Computed values

- Al$_4$Ni$_3$Pt [No. 123]: LDA density of states at the Fermi energy 0.399 states/eV per atom